DFT results

PBEsol ΔSCF on r²SCAN+rVV10 geometries predicts that a surface Hf atom (bonded to 6 O, and to Cl of the adsorbate; 1.6 Å below the adsorbate-free surface's top heavy atom; one of 2 alike) beside intact adsorbed SOCl2 on hydroxyl-covered monoclinic HfO2(-111) with OH densities of 2.3 nm⁻² (terminal) and 2.3 nm⁻² (bridging) (0.76 nm⁻² coverage) (remark: its lab check passed, but had no case like this; partly dissociated, with a bond stretched by over 18%; its calibration, in a metal, may not carry over; at best metastable, as a reacted form is lower; less sure for a transition metal in a compound) has a core-level Hf 4f7/2 binding energy (from the vacuum level of the adsorbate-free surface, calibrated to one measured line) of 21.15 eV.